Calculated properties

DFT-PBE run on C15b HfNi5, +3% uniaxial strain along [110], other dimensions held finished: mean density of states in a window of roughly ±0.2 eV centred on E_F = 1.170 states/eV per atom, energy difference ΔE with respect to the unstrained lattice = 9.670 meV/atom, uniaxial stress (tension positive) = 8.255 GPa